First-principles data

CeLaTeF₄ [P6₃mc, No. 186] was studied in r²SCAN+U (remark: the magnetic order is undecided), where its maximum local magnetic moment equals 0.95 Bohr magnetons, its saturation magnetisation μ_0M_s equals 0.09 T and its lowest energy among non-FM spin configurations, referenced to FM equals 0.0 meV per magnetic atom.
BePdF6 [P-1] was studied in r²SCAN+rVV10, where its density ρ equals 3.82 g/cm3, its energy relative to competing phases equals 35 meV atom⁻¹ and its cohesive energy (E_coh) equals 3.86 eV atom⁻¹.
BiNaK₂Cl₆ [Fm3̄m, No. 225] was studied in HSEsol, where its computed bandgap energy equals 4.63 eV.
Li3Ca4Al2H9 [I4mm] was studied in r2SCAN meta-GGA, where its ΔH_f equals -0.41 eV atom⁻¹.
Within r²SCAN+rVV10, GaCs₃Te₃ [P6̄2m, No. 189] is found to have a density ρ of 4.22 g/cm3 and a cohesive energy (E_coh) of 2.91 eV atom⁻¹.
Cu₂BiTlO₄ [Imm2, No. 44] (element: Cu) was studied in r²SCAN+U+V (U and V by linear response), where its maximum local magnetic moment (r2SCAN+U+V) equals 0.72 Bohr magnetons.
IrCoNa₂O₄ [Imma, No. 74] was studied in r2SCAN meta-GGA, where its density ρ equals 7.42 g/cm3 and its cohesive energy (E_coh) equals 4.53 eV atom⁻¹.
Li3Zn2SbO6 [C2/m] was studied in r²SCANh, where its ΔH_f equals -1.89 eV atom⁻¹.
Within r2SCAN meta-GGA, V₂ZrLi₂O₅ [C2/m, No. 12] is found to have a ΔH_f of -2.70 eV atom⁻¹.
Sn₂Cd₂LiCs₃ [C2/m, No. 12] was studied in TASK, where its computed TASK band gap indirectness (E_dir − E_g) equals 0.00 eV.
Within r²SCAN+rVV10, Tc₃Ge₃As₄ [Im3̄m, No. 229] is found to have a ΔH_f of -0.19 eV atom⁻¹.
Li3Tl2Al2F11 [P1] was studied in r2SCAN meta-GGA, where its density ρ equals 4.89 g/cm3, its energy relative to competing phases equals 67 meV atom⁻¹ and its cohesive energy (E_coh) equals 4.60 eV atom⁻¹.
Within r²SCAN+U+rVV10, Mn₅Na₂Cl₁₂ [P2/m, No. 10] (remark: the magnetic order is undecided) is found to have a magnetic moment of 1.32 Bohr magnetons per atom.
Cs2K3Zn5As5 [Amm2] was studied in HSE06 hybrid DFT, where its computed bandgap energy equals 1.08 eV.
βII-ZnLi₂SiO₄ was studied in an optimally tuned hybrid with spin-orbit coupling, where its computed bandgap energy equals 7.61 eV.
Within r2SCAN meta-GGA, Nb₂Cs₂O₃N₂ [C2/m, No. 12] is found to have a ΔH_f of -1.96 eV atom⁻¹.